When a (100) slab of ordered Hf0.5Zr0.5As2 [Pmn2_1] (thickness t = 7.3 Å) is calculated with GGA-PBEsol, the work function is 4.5 eV. We ran PBE+D3(BJ) on a (0001) slab of In2 Li1 [P-3m1] (thickness t = 7.2 Å) (remark: doubtful: the k-mesh, or the interpolation on it, may be too coarse) and found that its work function is 4.1 eV. When a (100) slab of E-phase TiNiSi (thickness t = 6.1 Å) is calculated with DFT-LDA, the work function is 4.7 eV. We ran GGA-PBEsol on a (10-10) slab of Cu5 Zn1 [P-3m1] (thickness t = 4.4 Å) and found that its work function is 4.6 eV. When a neutral selenium-on-tellurium antisite (Se_Te) (site 3 of 3) in a sheet of Hf3 S1 Se2 Te3 (27-atom supercell) is calculated with GGA-PBE, the work function is 4.7 eV. Experiment gives NbSi2 (P6222) a work function of 4.2 eV. When a (0001) slab of hexagonal niobium disilicide (thickness t = 10.9 Å) is calculated with r2SCAN meta-GGA, the work function is 4.1 eV. When a slab cut parallel to the (0001) plane of niobium monocarbide (thickness of about 9 Å, with substitution of the outermost Nb by In) is calculated with GGA-PBEsol, the work function is 3.7 eV. We ran WC on a (110) slab of Co1 Cu1 Ni2 [Pmm2] (thickness t = 4.0 Å) and found that its work function is 5.1 eV. When a (110) slab of ordered Nb0.5Ta0.5Mo [Fm-3m] (thickness t = 4.5 Å) is calculated with DFT-LDA, the work function is 4.7 eV. We ran HSE06 hybrid DFT on the (100) surface of PdSeS [Pca21] (11.4 Å film) and found that its work function is 5.5 eV. When the (001) surface of PdAs2 [C2/c] (5.3 Å film) is calculated with GGA-PBE, the work function is 4.9 eV. We ran GGA-PBEsol on a (11-20) film of TiN (about 7 Å thick, with Mo for the outermost Ti) and found that its work function is 4.4 eV. When the (001) surface of PdSi [P213] (7.3 Å film) is calculated with optB88-vdW, the work function is 4.7 eV. We ran GGA-PBE on a (001) slab of Bi2 O6 Zn1 [P4_2/mnm] (thickness t = 14.9 Å) and found that its work function is 6.7 eV. When VSi2 (P6222) is measured, the work function is 3.2 eV (298 K). When a (0001) slab of C40 vanadium disilicide [P6_222] (thickness t = 8.5 Å) is calculated with GGA-PBEsol, the work function is 4.2 eV. When the (11-20) surface of LiRh [P-6m2] (5.3 Å film) is calculated with GGA-PBE, the work function is 3.7 eV. When a (101) slab of Ni1 Ru1 Si4 [P4/mmm] (thickness t = 9.5 Å) is calculated with GGA-PBE, the work function is 5.1 eV. When a (110) slab of Al1 Cu2 Mo1 [P4/mmm] (thickness t = 7.9 Å) is calculated with DFT-LDA, the work function is 4.7 eV. When a (010) slab of Au1 Pd1 Sn8 [C222] (thickness t = 17.3 Å) is calculated with vdW-DF-cx, the work function is 3.9 eV. We ran DFT-LDA on a 2D slab of 1T-PtSSe (3L) (remark: doubtful) and found that its work function is 5.8 eV. When a 2D slab of Re2 S6 W1 is calculated with r2SCAN meta-GGA, the work function is 4.2 eV. When a (110) slab of L10 CoNi (thickness t = 5.1 Å) is calculated with DFT-LDA, the work function is 5.0 eV. When a (100) slab of Al4 N5 Y1 [C2/m] (thickness t = 4.3 Å) is calculated with GGA-PBEsol, the work function is 5.0 eV. We ran revPBE on a (001) slab of Ir1 Nb1 Si1 [Pnma] (thickness t = 10.9 Å) and found that its work function is 4.0 eV.